compound & symmetry & case & experiment & method & result \\
\hline
Cs2NaSn3Sb3 & P3m1 & - & - & r2SCAN+rVV10 & K$_{0}$ 26 GPa \\
CdCu$_{2}$GeTe$_{2}$Se$_{2}$ & C2 & - & - & r2SCAN & computed Kane energy E$_{P}$ of the lowest direct interband transition 1.93 eV \\
Al$_{2}$GaY & P4/mmm & - & - & r2SCAN & K$_{0}$ 77 GPa \\
ordered K$_{0.5}$Na$_{0.5}$NbO$_{3}$ & R3 & - & K0.5Na0.5NbO3 (alloy, Amm2): static permittivity 490 (ceramic, hot pressed) & r2SCAN & total (electronic + ionic) dielectric constant 45 \\
SiS2 & I4122 & temperature: 300 & - & r2SCAN & κ$_{L}$ along the highest-κ direction at 300 K (r2SCAN, BTE) 5.92 W m-1 K-1; average lattice thermal conductivity κ$_{L}$ at 300 K without isotope scattering (Boltzmann transport equation, r2SCAN) 3.02 W m-1 K-1; 4ph scattering rate Γ$_{4ph}$ normalised by the total rate for heat-carrying modes at 300 K (BTE with r2SCAN force constants) 15.0 %; phonon mean free path at 50% cumulative lattice thermal conductivity at 300 K (BTE, r2SCAN) 22.0 nm; κ$_{ph}$,a (300 K, r2SCAN BTE) 1.52 W m-1 K-1; κ$_{L}$ along b at 300 K (r2SCAN, phonon BTE) 1.52 W m-1 K-1 \\
magnesium telluride (MgTe) & R$\bar{3}$m & (01$\bar{1}$5) surface plane & - & r2SCAN+rVV10 & surface energy σ 0.6 J/m2 \\
LiIn3AlGeSb3 & Pmn21 & - & - & r2SCAN & total magnetic moment per atom 0.0 μB per atom \\
TiFeN$_{2}$ & R$\bar{3}$m & - & - & r2SCAN & highest magnetic moment on any atom 3.50 μ_B; μ$_{0M}$ 0.00 T; spin polarization ratio at the Fermi energy (absolute value) 0.00 %; energetic preference for ferromagnetism over the lowest-lying alternative ordering -38 meV per magnetic atom \\
MoTeSe & P6$_{3}$mc & - & - & HSE06 with spin-orbit coupling where it matters, at 300 K & electron density-of-states effective mass (HSE06) 1.52 m_0 \\
cubic trimagnesium dinitride & - & - & - & r2SCAN with independent particles and G0W0's gap, where absorption reaches 1 per μm & optical absorption edge taken at α = 1 μm⁻¹ 3.32 eV \\
NiAs$_{2}$O$_{6}$ (2$\bar{1}$$\bar{1}$2) surface & P$\bar{3}$1m & - & - & r2SCAN+U & surface energy σ 1.2 J/m2 \\
Al$_{2}$Si$_{2}$O$_{7}$ & C2/m & - & - & r2SCAN with the gap of HSE06, with independent particles & maximum principal long-wavelength index of refraction 1.69; single-oscillator energy E$_{0}$ 14.2 eV \\